Computed values

rhombohedral SrNiCu₂ in R3̄m, rhombohedral was studied in MACE-MPA-0 (machine-learned potential), where its lowest q = 0 optical phonon frequency ν_opt (minus sign if imaginary) equals 71.27 cm-1.